Computed values

HSE06 (partly with r2SCAN force constants) + T-matrix and Boltzmann transport run on alpha-aluminum oxide, substitutional Ta on the Al site (TaAl), neutral charge state, spin moment 2 μB, defect density 1×10²⁰ cm⁻³, orientationally averaged (remark: the same calculation in r2SCAN missed its lab check; leaves out scattering by the defect's spin or reorientation; may not be converged in the phonon mesh; the force constants are rough) finished: loss of lattice thermal conductivity (LTC) at 300 K = 36 %, excess thermal resistivity at 300 K = 15 m K/kW
PBEsol (partly with r2SCAN force constants) + T-matrix and Boltzmann transport run on GaSb (gallium antimonide), substitutional W on the Ga site (WGa), defect charge +1, spin moment 2 μB, concentration 1·10²⁰ cm⁻³, neglecting scattering by free electrons and holes (remark: the same calculation in r2SCAN missed its lab check on dopants that give free carriers; the defect's scattering is probably a little low; leaves out scattering by the defect's spin or reorientation; the host's gap nearly or wholly closes in this functional) finished: loss of lattice thermal conductivity (LTC) at 300 K = 52 %, excess thermal resistivity at 300 K = 36 m K/kW